DFT results

Compound; Theory; Remark; Result
P-62m TaN(10-10) on Cmcm Ta3N5(001); r2SCAN+rVV10; this method failed a lab check: work of separation; work of interfacial separation 3.79 J m⁻²
Fdd2 Sr3As4(110) on I41/amd Mg2NF(001); r2SCAN+rVV10; -; "work of interfacial separation 0.688 J m⁻²; shortest nearest-neighbour distance across the interface 2.67 Å; dipole-induced potential shift at the interface 0.159 eV"
bcc Na (110) grown on tetragonal HfH₂ (101); r2SCAN+rVV10; -; "work of interfacial separation 0.803 J m⁻²; shortest nearest-neighbour distance across the interface 2.39 Å; ΔΦ (Na relative to HfH₂) -0.886 eV"
F-43m CdTe(110) on Fd-3m MgAl2O4(110); r2SCAN+rVV10; -; "work of interfacial separation 0.490 J m⁻²; shortest nearest-neighbour distance across the interface 2.20 Å; dipole-induced potential shift at the interface 0.176 eV"